First-principles data

Q: What does rev-vdW-DF2 give for the band of the bend of SiH bonded to three Si (2 modes per cell) at the reacting site after the step Si-H* + MoO2Cl2 → Si-MoO2Cl* + HCl on Si(100)-(2×1), with one H on each dimer atom (1.2 nm² cell) (remark: not checked against measurements; the product may have lower forms)?
A: The infrared intensity (per cell, field normal to the surface) is 0.2 km/mol.

Task: estimate the r2SCAN+rVV10 result for the band of the Si-O stretch of OH bonded to Si (mixed with the motion of the slab's own bonds; bend of OH bonded to Si; the lower in wavenumber of 2 such; 3 modes per cell) at the reacting site after the step O-H* + HfCl4 → O-HfCl3* + HCl on amorphous SiO₂ surface model (OH coverage = 4.1 nm⁻²) (cell covering 1.5 square nanometres) (remark: not checked against measurements; one small patch, and a learned potential made the glass; the product may have lower forms).
Answer: infrared intensity (per cell, field normal to the surface) 65 km/mol